[HSE06 hybrid DFT] sodium manganese titanium telluride (Na₂MnTi₂Te₆) (space group C2/m): theoretical lowest direct bandgap = 0.52 eV
[HSE06 hybrid DFT] MnPO₄·H₂O (space group C2/c): theoretical lowest direct bandgap = 3.84 eV
[HSE06 hybrid DFT] potassium lithium nickel oxide (K₃LiNiO₄) (space group C2/c): theoretical lowest direct bandgap = 1.48 eV
[HSE06 hybrid DFT] strontium calcium aluminum antimonide (Sr₂CaAl₂Sb₄) (space group C2/m): theoretical lowest direct bandgap = 0.27 eV, theoretical band gap in the presence of spin-orbit coupling = 0.17 eV, theoretical SOC-corrected minimum direct gap = 0.24 eV
[HSE06 hybrid DFT] strontium tin boride (SrSnB₁₂) (space group Fm3̄m): theoretical lowest direct bandgap = 0.91 eV, theoretical band gap in the presence of spin-orbit coupling = 0.91 eV, theoretical SOC-corrected minimum direct gap = 0.91 eV
[HSE06 hybrid DFT] SrCa2O3 (space group P-3m1): theoretical lowest direct bandgap = 5.31 eV, theoretical band gap in the presence of spin-orbit coupling = 4.99 eV
[HSE06 hybrid DFT] potassium thallium beryllium chloride (KTlBeCl₄) (space group P2₁/m): theoretical lowest direct bandgap = 5.80 eV, theoretical band gap in the presence of spin-orbit coupling = 5.32 eV, theoretical SOC-corrected minimum direct gap = 5.32 eV
[HSE06 hybrid DFT] KSr2PuBr8 (space group P2/m): theoretical lowest direct bandgap = 3.48 eV
[HSE06 hybrid DFT] Rb2Pt(OH)6 (space group R-3): theoretical lowest direct bandgap = 4.26 eV, theoretical band gap in the presence of spin-orbit coupling = 4.22 eV, theoretical SOC-corrected minimum direct gap = 4.22 eV
[HSE06 hybrid DFT] Ca2NiF6 (space group P42/mnm): theoretical lowest direct bandgap = 6.57 eV
[HSE06 hybrid DFT] francium titanium chloride (FrTiCl₃) (space group C2/m): theoretical lowest direct bandgap = 2.35 eV, theoretical band gap in the presence of spin-orbit coupling = 2.32 eV
[HSE06 hybrid DFT] Br₆CsMnSe (space group P1): theoretical lowest direct bandgap = 1.16 eV